DFT results

Rb2U3WO12 in C2/m was studied in r2SCAN+U, where its electron occupation of the 5d subshell per tungsten atom equals 2.9, its occupied W 5d band center relative to the valence band maximum equals -5.05 eV, its electron occupation of the 2p subshell per oxygen atom equals 4.7 and its occupied O 2p band center relative to the valence band maximum equals -2.97 eV.